Compound, System, Theory, Remark, "Average reaction energy per adsorbate (uncoated surface and gas as reference, negative = favourable) [eV]"
adsorbate-free Cu(111) surface, "ordered monolayer of the amine C4H11N (R-NH2 → RNH2*, R = butyl), areal density 5.21 nm⁻², 2-molecule supercell", r2SCAN+rVV10 on rev-vdW-DF2 geometries, not checked against measurements; not every molecule is bonded to the surface, -0.93